We ran PBE0-D3(BJ)//ωB97X-D3(BJ) on gas-phase AlF3(C2H4) fragmentation yielding AlF3 and C2H4 (remark: not checked against measurements) and found that its dissociation energy at 0 K is 0.73 eV.

We ran ωB97M-V//ωB97X-D3(BJ) on the gas-phase dissociation InCpMe2 → InCpMe + CH3 (remark: not checked against measurements) and found that its dissociation energy at 0 K is 2.55 eV.

When the gas-phase dissociation Si(OH)(OMe)2 → Si(OMe)2 + OH is calculated with ωB97M-V//ωB97X-D3(BJ) (remark: not checked against measurements), the dissociation energy at 0 K is 3.19 eV.

When the gas-phase dissociation NiCl2(PH3) → NiCl(PH3) + Cl is calculated with PBE0-D3(BJ)//ωB97X-D3(BJ) (remark: not checked against measurements; the double hybrid and the other functionals disagree), the dissociation energy at 0 K is 2.95 eV.

When the gas-phase bond fission of CrO2Br2 yielding CrOBr2 + O is calculated with ωB97M-V//ωB97X-D3(BJ) (remark: not checked against measurements; unsure, as CCSD(T) disagrees; the double hybrid and the other functionals disagree), the dissociation energy at 0 K is 3.42 eV.

We ran r2SCAN-D4//ωB97X-D3(BJ) on the gas-phase bond fission of VF3 yielding VF2 + F (remark: not checked against measurements) and found that its dissociation energy at 0 K is 5.38 eV.

We ran PBE0-D3(BJ)//ωB97X-D3(BJ) on the gas-phase dissociation Fe(CO)3(SMe2) → Fe(CO)2(SMe2) + CO (remark: not checked against measurements; a ground state's spin is unsure) and found that its dissociation energy at 0 K is 1.57 eV.

When the gas-phase dissociation Si(CH2SiMe3)Cl3 → SiCl3 + CH2SiMe3 is calculated with ωB97M-V//ωB97X-D3(BJ) (remark: not checked against measurements), the dissociation energy at 0 K is 4.15 eV.

When the gas-phase dissociation SnCp(OH) → SnCp + OH is calculated with B2GP-PLYP-D3(BJ)//ωB97X-D3(BJ) (remark: not checked against measurements), the dissociation energy at 0 K is 4.02 eV.

We ran ωB97M-V//ωB97X-D3(BJ) on the gas-phase dissociation AlMe2(Me-amd) → AlMe(Me-amd) + CH3 (Me-amd: N,N'-dimethylacetamidinato) (remark: not checked against measurements) and found that its dissociation energy at 0 K is 3.78 eV.

We ran CCSD(T)//ωB97X-D3(BJ) on the gas-phase bond fission of BiBr2 yielding BiBr + Br (remark: not checked against measurements) and found that its dissociation energy at 0 K is 2.15 eV.

We ran PBE0-D3(BJ)//ωB97X-D3(BJ) on the gas-phase dissociation BHEt2 → BHEt + C2H5 (remark: not checked against measurements) and found that its dissociation energy at 0 K is 4.15 eV.

We ran ωB97M-V//ωB97X-D3(BJ) on the gas-phase bond fission of ZrOF2 yielding ZrF2 + O (remark: not checked against measurements; a ground state's spin is unsure) and found that its dissociation energy at 0 K is 7.47 eV.

We ran CCSD(T)//ωB97X-D3(BJ) on the gas-phase bond fission of CCl3Br yielding CCl2Br + Cl (remark: not checked against measurements) and found that its dissociation energy at 0 K is 2.90 eV.

When the gas-phase dissociation Te(iPr)F → Te(iPr) + F is calculated with B2GP-PLYP-D3(BJ)//ωB97X-D3(BJ) (remark: not checked against measurements; a structure keeps a stray imaginary mode), the dissociation energy at 0 K is 3.52 eV.

We ran ωB97M-V//ωB97X-D3(BJ) on the gas-phase dissociation SiH3(dmp) → SiH2(dmp) + H (dmp: 3-dimethylaminopropyl) (remark: not checked against measurements) and found that its dissociation energy at 0 K is 3.88 eV.